Simulation summary

- gas-phase reaction B(OtBu)3 + H2S → B(OtBu)2(SH) + tBuOH: PBE0-D3(BJ) (remark: not checked against measurements; the barrier from the reactants' complex may be much higher) ΔH^‡ at 298 K for one step, referenced to isolated reactants 104.6 kJ/mol, entropy of the transition state relative to the separated reactants at 298 K and 1 bar, single step -156 J/(mol K)
- hydroxylated monoclinic ZrO2(-111), with 4.5 bridging OH per nm², reaction C6H6N* + H2O → aniline + OH* at a full inhibitor layer of aniline (bound by aniline + OH* → C6H6N* + H2O; 2.3 per nm²), 1.33 nm² cell, gas at 10 Pa: transition-state theory on r2SCAN+rVV10 (remark: this method missed its lab check on layers' densities and losses) Arrhenius activation energy Ea with the adsorbed state as initial state, T = 250 °C 0.34 eV, log10 of the first-order pre-exponential factor for reaction of the adsorbed species in s⁻¹ at 250 °C 12.8, log10 of the forward rate constant from the adsorbed state (s⁻¹) at 250 °C 9.6, base-10 logarithm of the reverse rate coefficient in s⁻¹ at 250 °C 9.1, Arrhenius activation energy for desorption of the gaseous product at 250 °C 1.13 eV, log10 of the frequency factor for desorption of the gaseous product in s⁻¹ at 250 °C 18.4
- aqueous Si-Ge oxidation by CH3CO3H (SiGe cluster model: SiH(GeH3)(OH)-GeH3), microsolvated by 3 additional H2O, c(etchant) = 1 mol/L, oxidation in multiple steps: ωB97M-V/SMD//B3LYP-D4 (remark: this method missed its lab check; in ωB97M-V/SMD it lies below a neighboring minimum, so is no barrier from that side) free energy of TS1 with respect to the isolated reactants at 25 °C (Si–O formation with 2 H transfers) 68.9 kJ/mol, Gibbs free energy change from the isolated reactants to the second transition state (involving 2 H transfers) at 25 °C 65.0 kJ/mol
- Ga2O3 with an amorphous structure, O atom (bonded to 3 Ga; 2.95 Å from the defect) at an O vacancy (charge 0; the missing O was bonded to 3 Ga; nearest metals Ga at 1.4 Å, Ga at 1.5 Å, Ga at 2.3 Å, Ga at 3.2 Å and Ga at 3.6 Å): HSE06 on r2SCAN geometries (remark: such values missed their lab check; a learned potential made the glass; the sign means little, as η is near 1) oxygen-17 quadrupolar coupling C_Q 6.06 MHz
- amorphous SiO2 with a surface Si-CH3 density of 4.1 nm⁻², etch step (*O)2Si(CH3)2 + HF(g) + NH3(g) → (*O)2SiF(CH3) + CH4(g) + NH3(g) (HF replacing CH3, with NH3 as the proton's relay), 1.45 nm² slab cell, reaction at the Si with starting bonds of 1.64 and 1.65 Å to O and 1.84 and 1.85 Å to C, of which the 1.84 Å one is cleaved: HSE06-D3(BJ)//r2SCAN+rVV10 with a ωB97M-V cluster correction (remark: not checked against measurements; may include the release of crowding strain; one patch of a glass that a learned potential made; one site of one small amorphous model) overall reaction energy (isolated reactants to isolated products) -1.91 eV, reaction energy before product desorption (relative to isolated reactants) -2.33 eV
- bare Cu(111) slab, tetrakis(ethylmethylamido)hafnium adsorbed on a full inhibitor layer of pyridine (bound by pyridine → C5H4N* + ½ H2; 4.7 per nm²), 1.48 nm² slab cell, gas phase at 10 Pa: transition-state theory on r2SCAN+rVV10 (remark: not checked against measurements; with estimated vibrations) log10 of the equilibrium site occupancy (fraction of sites) by the intact molecule at 250 °C, neglecting reactions -10.4
- interstitial H2 in amorphous Ga-Zn-O (Ga:Zn = 1:2), averaged over void-adjacent sites: HSE06 (relaxed in HSE06) (remark: a learned potential made the glass; not checked against measurements) lowest activation energy Ea for single-step conversion of H2 to an M–H/OH pair at net charge 0 0.46 eV, lowest single-hop diffusion barrier for H2 (q = 0) 0.87 eV
- CH2C(CH)OH/Ir(111) adsorption system: rev-vdW-DF2 smallest bond length between C of the adsorbate and Ir of the surface 2.03 angstrom, longest C-H bond length in the adsorbate 1.11 angstrom, maximum C-C bond length within the adsorbate 1.48 angstrom, d_C–O of the adsorbed species 1.36 angstrom, d_O–H of the adsorbed species 0.98 angstrom
- an O vacancy near the interface of SiO2 on relaxed Si0.25Ge0.75(001), 0.1 Å into the Si0.25Ge0.75 from interface 1, total charge 0, reaction: Si-Si + H2 → Si-H + H-Si: r2SCAN + harmonic transition-state theory (remark: one path at one site in one model; only H's modes are counted; no tunnelling; not checked against measurements) deuterium kinetic isotope effect (kH/kD) for the backward reaction at 125 °C 3.1, deuterium kinetic isotope effect (kH/kD) for the backward reaction at 400 °C 2.1
- prereaction complex for the insertion ScCl3(g) + SiF2(g) → Sc(SiClF2)Cl2(g), spin multiplicity 1: ωB97M-V//ωB97X-D3(BJ) (remark: not checked against measurements) enthalpy minus the summed enthalpies of the isolated reactants, all at 298 K -109.1 kJ/mol
- an isolated pair of neutral S and Zn atoms, lowest electronic state found, relative to the separate atoms: scalar-relativistic MP2 (remark: not checked against measurements) interaction potential at an internuclear distance of 1.8 Å -0.951 eV, interaction potential at an internuclear distance of 2 Å -1.570 eV
- Cu_1 on monolayer MoSe2: PBEsol (remark: the same calculation in r2SCAN+rVV10 missed its lab check on barriers) activation energy for adatom hopping along the easiest direction 0.326 eV
- an adlayer of CH on Si-terminated hexagonal MoSi2(10-11), 1.07 nm² cell: rev-vdW-DF2 (remark: the surface itself rearranges) Φ at 13.1 adsorbates per nm² 3.71 eV, mean net charge per adsorbate from Bader analysis, coverage 13.1 per nm² -1.79 e
- otherwise H-terminated Si(001)-2×1, band of the Ge-Si stretch of SiH3 bonded to Ge (one mode per cell) at the reacting site after the step SiH3CH3(g) → SiH3* + CH3* (at neighbouring atoms of two dimers in one row (bare Ge and bare Ge)), in-plane cell area of 2.4 nm²: PBEsol (remark: the product may have lower forms) mean bond length ⟨r⟩ of the stretching bonds 2.378 angstrom
- bare NiAl(110), C atom (bonded to 3 H and Si; one of 2 alike) of intact adsorbed SiMe2(NMe2)2, coverage 1.08 per nm²: r2SCAN+rVV10 bond distance R(C–H) 1.09 angstrom, bond distance R(C–Si) 1.85 angstrom, height above the topmost non-hydrogen atom of the adsorbate-free surface 3.4 angstrom
- a-In–Ga–Zn–O with cation ratio In:Ga:Zn = 1:3:2, O atom (bonded to 2 Ga and 1 Zn at 1.86 to 2.04 Å), undefected host, quenched structure no. 1: r2SCAN (remark: such values missed their lab check; a learned potential made the glass) oxygen-17 quadrupolar coupling C_Q -3.45 MHz, η (EFG) 0.84